First-principles data

According to r2SCAN+rVV10, a film of hexagonal Ru (10-10) on cubic HoNiSb (110) (remark: this method failed a lab check: work of separation) has a work of separation (WoS) of 3.52 J/m2.
At the HSE06 level, boron replacing germanium at the interface between NiGe(001) and Ge(001) (incorporated dose: 1.03x10^14 at/cm2) (remark: another sort of site lies lower; the Fermi level reaches a band edge; an idealized interface; the same calculation in r2SCAN failed its lab check) shows a Schottky barrier height for electrons of 0.72 eV and a Schottky barrier height to p-type material, φBp of 0.02 eV.